Relaxed structures from a DFT study of an O vacancy near the interface of SiO2 on Si(111)

They can include metastable forms and reference structures, such as a clean host or a free molecule. Learned potentials proposed many of the starting structures, and made any amorphous part.

A periodic cell (H12O169Si364), relaxed in HSE06:
545
Lattice="11.5491 13.3358 0 -11.5491 13.3358 0 -0.2515 0.7446 30.4363" pbc="T T T"
Si -2 3.625 0.562
Si -2.002 16.952 0.583
Si -0.106 0.284 0.701
Si 1.96 3.455 0.749
Si 0.033 6.901 0.706
Si 3.765 6.94 0.718
Si -5.949 10.337 0.7
Si -1.961 10.255 0.676
Si 1.852 10.281 0.736
Si 5.599 10.344 0.692
Si -3.941 13.54 0.666
Si 7.6 13.546 0.654
Si -0.105 13.609 0.711
Si 0.029 20.242 0.741
Si 3.757 20.266 0.746
Si -1.966 23.599 0.672
Si 1.851 23.614 0.738
Si -3.921 6.853 0.849
Si -7.771 13.729 0.794
Si 3.78 13.729 0.808
Si 1.953 16.786 0.765
Si -5.869 16.934 0.838
Si 5.676 16.935 0.838
Si -3.931 20.194 0.855
Si -0.085 2.508 1.447
Si -3.959 9.168 1.352
Si 7.587 9.174 1.351
Si -9.698 12.523 1.45
Si -3.898 15.798 1.416
Si 7.653 15.803 1.402
Si 1.904 5.727 1.466
Si -1.927 5.807 1.484
Si -0.054 9.133 1.487
Si -7.796 9.152 1.53
Si 3.755 9.154 1.522
Si -5.877 12.525 1.518
Si -2.007 12.467 1.482
Si 1.854 12.521 1.458
Si 5.675 12.526 1.522
Si 9.539 12.478 1.47
Si -0.088 15.835 1.46
Si -1.936 19.143 1.488
Si 1.896 19.057 1.492
Si -0.06 22.478 1.497
Si -5.886 19.156 1.582
Si 5.67 19.156 1.583
Si -7.725 15.839 1.763
Si 3.823 15.841 1.772
Si -0.075 2.492 3.823
Si -1.957 5.801 3.839
Si 1.875 5.777 3.835
Si -0.071 9.136 3.838
Si -3.932 9.155 3.755
Si 7.616 9.16 3.753
Si -9.701 12.498 3.821
Si -2.003 12.475 3.836
Si 1.849 12.496 3.827
Si 9.546 12.481 3.827
Si -3.902 15.804 3.8
Si -0.077 15.824 3.833
Si 7.649 15.807 3.79
Si -1.963 19.138 3.842
Si -0.073 22.478 3.846
Si -7.774 9.15 3.873
Si 3.776 9.149 3.867
Si -5.859 12.496 3.869
Si 5.691 12.497 3.871
Si 1.872 19.11 3.854
Si -5.864 19.157 3.913
Si 5.688 19.157 3.914
Si -7.757 15.822 4.05
Si 3.793 15.823 4.059
Si -3.903 4.697 4.598
Si -0.051 4.696 4.645
Si -2.011 8.039 4.595
Si 1.853 8.013 4.61
Si -5.834 8.057 4.636
Si 5.715 8.059 4.632
Si -7.787 11.381 4.64
Si -3.928 11.359 4.608
Si -0.071 11.368 4.611
Si 3.764 11.379 4.64
Si 7.624 11.363 4.607
Si -1.992 14.699 4.62
Si 9.559 14.703 4.614
Si -3.907 18.033 4.601
Si -2.014 21.377 4.595
Si 1.851 21.351 4.615
Si -0.073 24.71 4.611
Si 3.779 4.721 4.723
Si -9.722 14.699 4.666
Si -5.805 14.7 4.681
Si 1.828 14.697 4.672
Si 5.748 14.702 4.679
Si -0.058 18.029 4.651
Si 3.782 18.058 4.731
Si -3.906 4.704 6.958
Si -0.059 4.7 6.994
Si 3.78 4.713 7.049
Si -2.002 8.036 6.967
Si 1.854 8.023 6.963
Si -5.836 8.05 6.992
Si 5.714 8.051 6.988
Si -7.779 11.375 6.999
Si -3.92 11.355 6.97
Si -0.076 11.367 6.969
Si 3.77 11.373 6.997
Si 7.632 11.359 6.968
Si -9.715 14.694 7.021
Si -5.822 14.694 7.022
Si -1.996 14.699 6.98
Si 1.833 14.693 7.024
Si 5.73 14.696 7.021
Si 9.555 14.702 6.975
Si -3.909 18.041 6.96
Si -0.063 18.036 6.998
Si -2.005 21.374 6.967
Si 1.855 21.361 6.968
Si -0.077 24.706 6.969
Si 3.782 18.049 7.056
Si -0.09 0.244 7.79
Si -1.992 3.592 7.751
Si 1.853 3.587 7.791
Si -3.919 6.924 7.771
Si -0.069 6.929 7.76
Si 3.784 6.942 7.774
Si 1.84 10.244 7.751
Si -5.846 10.268 7.779
Si -1.994 10.255 7.767
Si 5.705 10.269 7.774
Si -7.768 13.597 7.792
Si -3.906 13.57 7.776
Si -0.091 13.576 7.792
Si 3.782 13.596 7.788
Si 7.646 13.574 7.774
Si -5.822 16.93 7.763
Si -1.995 16.926 7.753
Si 1.851 16.923 7.793
Si 5.73 16.93 7.764
Si -3.921 20.261 7.771
Si -0.07 20.267 7.756
Si 3.784 20.278 7.782
Si -1.993 23.593 7.767
Si 1.84 23.583 7.752
Si -1.993 3.596 10.1
Si 1.856 3.59 10.136
Si -3.921 6.927 10.136
Si -0.056 6.927 10.12
Si 3.782 6.93 10.119
Si 1.832 10.236 10.104
Si -5.846 10.264 10.137
Si -1.991 10.258 10.133
Si 5.706 10.266 10.13
Si -3.918 13.568 10.124
Si -0.097 13.574 10.148
Si 7.635 13.573 10.124
Si 11.454 13.577 10.146
Si -5.816 16.928 10.105
Si -1.995 16.932 10.1
Si 1.852 16.925 10.137
Si 5.735 16.927 10.106
Si -3.923 20.264 10.135
Si -0.058 20.268 10.114
Si 3.782 20.264 10.128
Si -1.991 23.596 10.132
Si 1.833 23.576 10.105
Si -7.77 13.596 10.157
Si 3.779 13.595 10.151
Si -0.083 2.479 10.884
Si -1.98 5.822 10.885
Si 1.871 5.811 10.919
Si -0.083 9.133 10.946
Si -7.784 9.151 10.888
Si -3.913 9.157 10.917
Si 3.77 9.152 10.88
Si -9.708 12.455 10.887
Si -5.842 12.478 10.942
Si 1.841 12.451 10.883
Si 5.71 12.481 10.933
Si -7.743 15.847 10.892
Si -3.9 15.793 10.879
Si -0.087 15.813 10.886
Si 3.805 15.845 10.886
Si 7.652 15.796 10.885
Si -5.856 19.14 10.905
Si 1.863 19.148 10.916
Si 5.698 19.138 10.91
Si -1.978 19.161 10.878
Si -3.913 22.494 10.916
Si -0.081 22.474 10.944
Si -2.02 12.468 10.963
Si 9.532 12.472 10.961
Si -0.076 2.482 13.224
Si -1.963 5.825 13.232
Si 3.765 9.147 13.22
Si -9.719 12.439 13.231
Si 1.83 12.434 13.226
Si -3.887 15.789 13.223
Si -0.085 15.814 13.227
Si 7.665 15.791 13.231
Si -7.726 15.874 13.238
Si 3.82 15.87 13.229
Si -1.961 19.168 13.222
Si 3.755 22.479 13.229
Si 1.889 5.806 13.283
Si -0.096 9.121 13.323
Si -3.911 9.159 13.277
Si -5.848 12.479 13.308
Si -2.049 12.475 13.335
Si 5.703 12.483 13.297
Si 9.505 12.48 13.333
Si -5.864 19.129 13.261
Si 1.87 19.142 13.278
Si 5.69 19.125 13.268
Si -3.91 22.498 13.276
Si -0.094 22.466 13.319
Si -9.657 14.703 13.837
Si 1.888 14.699 13.826
Si -3.882 4.689 13.931
Si -5.854 8.037 13.944
Si -3.883 18.03 13.895
Si -0.047 4.697 14.023
Si 5.698 8.038 13.95
Si -7.788 11.349 14.034
Si 3.769 11.351 14.024
Si -5.828 14.735 14.024
Si 5.72 14.734 14.02
Si -0.061 18.028 14.029
Si -2.035 8.006 14.129
Si 1.873 8.026 14.056
Si -0.119 11.361 14.064
Si -1.979 14.713 14.108
Si 9.581 14.719 14.105
Si -2.028 21.351 14.122
Si 1.86 21.357 14.066
Si -0.118 24.704 14.071
Si -3.963 11.344 14.187
Si 7.588 11.351 14.177
Si -7.764 18.054 14.202
Si 3.771 18.056 14.174
Si -9.612 14.682 16.118
Si 1.927 14.672 16.105
Si -3.857 18.011 16.195
Si 7.693 17.987 16.243
Si -5.862 8.031 16.259
Si 5.699 8.031 16.268
Si -0.011 4.705 16.37
Si 1.89 8.024 16.41
Si -7.829 11.335 16.382
Si 3.735 11.336 16.371
Si -0.182 11.351 16.419
Si 5.719 14.742 16.364
Si -5.826 14.752 16.367
Si -0.044 18.028 16.38
Si 1.863 21.348 16.425
Si -0.178 24.7 16.43
Si -2.073 7.939 16.523
Si -1.957 14.733 16.497
Si 9.617 14.74 16.492
Si -2.054 21.298 16.514
Si -4.016 11.316 16.607
Si 7.536 11.329 16.592
Si 3.769 18.059 16.613
Si -7.748 18.056 16.66
Si -7.744 13.583 17.024
Si 0.063 13.616 17.038
Si 3.798 13.58 17.02
Si -4.099 6.784 17.15
Si 1.764 10.265 17.09
Si -11.466 13.624 17.062
Si 7.626 13.639 17.15
Si 1.812 16.779 17.129
Si -4.057 20.141 17.128
Si 1.747 23.589 17.109
Si 1.833 3.45 17.152
Si -1.928 3.673 17.23
Si -0.037 6.921 17.166
Si -3.945 13.625 17.164
Si -5.694 16.983 17.176
Si -1.978 17.005 17.223
Si 5.8 16.974 17.151
Si -0.059 20.233 17.199
Si 3.868 7.037 17.32
Si -6.01 10.142 17.275
Si 5.555 10.145 17.275
Si -2.069 10.157 17.305
Si 3.852 20.371 17.298
Si -2.071 23.517 17.309
H -7.801 13.626 18.502
H 3.739 13.621 18.498
O -10.983 13.797 18.64
O 0.539 13.787 18.615
O 1.543 2.994 18.728
O -4.632 6.466 18.701
O 1.647 10.293 18.72
O 1.533 16.323 18.705
O -4.503 19.828 18.707
O 1.594 23.593 18.737
O -4.137 13.847 18.787
O 7.479 13.867 18.773
O -5.214 17.211 18.75
O 6.13 17.219 18.758
O -1.821 3.902 18.869
O 4.164 7.421 18.922
O -6.342 9.837 18.884
O 5.253 9.835 18.889
O -1.972 17.25 18.864
O 4.151 20.749 18.899
O -2.018 9.949 18.952
O -2.054 23.345 18.96
Si 0.174 6.811 19.494
Si -10.323 14.967 19.545
Si 1.185 14.966 19.516
Si 0.033 20.11 19.547
Si 6.56 18.512 19.645
Si -4.709 18.49 19.65
Si -7.031 8.703 19.848
H 1.222 5.832 19.861
Si 4.551 8.713 19.859
O -1.279 6.253 20.046
H 1.036 19.113 19.981
O 0.611 8.271 20.108
Si 1.62 9.55 20.143
O -3.583 11.672 20.096
Si -2.363 18.207 20.146
O -1.454 19.586 20.063
O 0.521 21.58 20.113
Si -2.027 4.81 20.205
O 7.951 11.726 20.177
Si -3.535 13.278 20.155
Si 8.046 13.333 20.167
O 2.514 14.414 20.248
Si 1.567 22.832 20.153
O -2.028 13.796 20.34
O -8.975 14.439 20.263
Si -2.655 10.382 20.373
O 9.568 13.804 20.368
Si -2.672 23.758 20.394
O -3.619 4.908 20.452
O 3.149 9.183 20.512
O 3.099 22.455 20.5
O 0.168 1.901 20.728
O 0.095 15.262 20.663
O -5.987 18.658 20.673
O 5.312 18.718 20.67
O -6.031 8.498 21.13
O 5.539 8.476 21.144
O -3.57 9.244 21.054
O -3.579 22.61 21.065
O 1.117 10.639 21.214
O 1.102 23.921 21.241
O -1.496 10.728 21.42
O -4.363 13.803 21.401
O 7.207 13.959 21.358
Si -0.913 14.241 21.407
Si 10.685 14.224 21.447
O -1.503 24.068 21.44
O -1.429 4.13 21.522
O 4.738 14.766 21.527
O -1.975 17.474 21.539
O -6.772 14.755 21.583
Si -8.371 14.813 21.706
Si 3.142 14.827 21.669
O -0.143 12.912 21.894
O -0.111 26.219 21.927
Si -4.846 9.152 22.047
Si -0.115 11.301 21.998
Si -0.114 24.609 22.024
Si 6.709 9.146 22.069
O -8.838 16.306 22.133
O 2.675 16.329 22.054
Si -6.223 18.805 22.267
Si 5.179 18.856 22.277
Si -5.513 14.206 22.414
Si 6.015 14.262 22.359
O 1.534 6.818 22.521
O -5.25 10.609 22.622
O -1.505 15.129 22.632
O 1.433 20.385 22.601
O -4.917 6.078 22.681
O 4.069 6.402 22.735
O 6.26 10.575 22.668
O 10.094 15.103 22.678
O -4.768 19.363 22.695
O -8.902 13.788 22.848
O 2.616 13.829 22.836
Si -1.252 16.736 22.779
O 3.946 19.804 22.763
Si -1.103 3.348 22.88
H 0.746 7.231 22.873
O 0.32 17.024 22.851
H 0.68 20.817 23.003
O -6.343 17.406 23.062
O 5.082 17.453 23.07
O 5.603 12.973 23.196
O 0.433 3.528 23.263
O -5.98 12.961 23.294
Si 1.827 16.817 23.349
O -4.442 8.388 23.437
O -4.912 15.298 23.426
O 6.542 15.349 23.41
O -4.4 21.703 23.439
Si 1.998 3.415 23.523
O 0.013 10.866 23.532
Si 2.664 6.339 23.578
Si 2.543 19.749 23.593
O 0 24.17 23.561
Si -5.518 11.556 23.896
Si 6.02 11.598 23.886
O 2.324 18.202 23.948
Si -4.525 6.881 24.009
Si -4.448 20.2 24.024
O -1.893 3.979 24.123
O 2.528 4.815 24.061
Si -5.509 16.585 24.169
Si 5.941 16.629 24.155
O -1.803 17.307 24.178
Si -9.283 14.051 24.408
Si 2.152 14.117 24.366
O 2.042 15.721 24.525
O -3.133 6.306 24.628
O 0.67 13.57 24.635
O -10.796 13.597 24.68
O -9.22 15.643 24.651
O -3.063 19.642 24.673
O -6.738 11.05 24.816
O 4.78 11.194 24.824
O -4.281 17.369 24.834
O 7.185 17.392 24.819
O -4.229 11.751 24.871
O 7.314 11.783 24.857
H -1.766 13.107 24.926
H 9.86 13.097 24.889
O 2.421 7.164 24.968
Si 0.715 10.611 24.951
O 2.278 10.976 24.981
O -5.697 19.937 25.041
O 2.389 20.47 25.046
Si 0.717 23.916 24.972
O 2.293 24.225 24.959
Si -2.93 4.74 25.065
Si -2.861 18.072 25.101
O 5.8 19.964 25.06
O 0.629 9.037 25.244
O 0.595 22.351 25.296
O -8.243 13.258 25.354
O 3.215 13.385 25.35
O -6.506 16.193 25.376
O 4.946 16.229 25.364
Si -8.009 11.674 25.592
Si 3.504 11.805 25.598
Si -0.492 13.053 25.638
Si -0.437 26.397 25.639
Si 1.497 7.942 26.047
O -0.046 11.536 26.034
Si 1.475 21.269 26.11
O 0.005 24.882 26.052
Si -4.025 11.981 26.464
Si 7.531 12 26.45
O -2.473 4.631 26.612
Si -5.798 19.618 26.631
Si 5.73 19.615 26.644
O -2.427 17.971 26.651
O 7.537 13.564 26.842
O 0.356 7.149 26.912
O -2.624 11.309 26.917
O 8.923 11.302 26.897
O -4.049 13.547 26.852
Si -6.453 16.6 26.939
Si 5.064 16.605 26.932
O -0.577 13.959 26.959
O 10.968 13.965 26.956
O -5.762 18.061 27.04
O 5.777 18.054 27.041
O 0.341 20.473 26.973
O 4.389 6.849 27.243
O -4.509 7.026 27.172
O 2.467 8.594 27.166
O -7.796 11.463 27.185
O 3.752 11.582 27.187
O -4.493 20.37 27.166
O 2.462 21.93 27.21
O -5.197 11.261 27.276
O 6.35 11.303 27.269
O 4.366 20.156 27.28
O -7.909 16.653 27.605
O 3.624 16.663 27.628
O -5.615 15.489 27.741
O 5.912 15.469 27.688
O -0.619 3.149 27.799
O -0.914 9.378 27.771
O -3.045 15.731 27.83
O -0.597 16.47 27.838
O -0.928 22.715 27.791
Si -2.128 3.712 27.901
O -9.979 15.117 27.929
O 1.579 15.092 27.947
O 8.477 15.757 27.854
Si -2.108 17.026 27.925
Si -0.026 1.662 28.048
Si -0.626 7.792 28.039
Si 3.766 8.119 27.999
O -6.674 9.245 28.046
O 4.85 9.302 27.981
Si -6.546 10.848 28.015
Si 4.989 10.905 27.994
Si -4.244 14.689 27.976
Si 7.292 14.698 27.964
Si 3.756 21.428 28.039
O -2.063 7.053 28.052
Si -2.233 10.271 28.089
Si -0.018 14.975 28.063
O -2.075 20.394 28.116
Si -0.641 21.134 28.086
Si -2.246 23.615 28.088
O -3.468 9.232 28.249
Si -3.557 7.622 28.29
Si -3.571 20.971 28.307
O -3.483 22.58 28.254
Si -8.855 15.97 28.708
Si 2.688 15.964 28.727
O -2.306 4.445 29.339
O -2.314 17.75 29.361
O -0.448 1.087 29.495
O 0.012 7.615 29.508
O 3.415 7.714 29.511
O -2.064 11.085 29.468
O -6.488 11.365 29.534
O 5.055 11.376 29.528
O -4.242 14.072 29.465
O 7.274 14.079 29.453
O -0.445 14.39 29.505
O 0.013 20.972 29.545
O 3.384 21.02 29.542
O -2.078 24.438 29.463
O 1.995 3.812 29.594
O -8.039 14.909 29.631
O 3.519 14.912 29.646
O 1.979 17.136 29.611
O -4.225 7.215 29.685
H 1.618 10.994 29.681
O -4.268 20.568 29.688
H 1.616 24.319 29.684
H -6.276 17.689 29.794
H 5.26 17.691 29.795
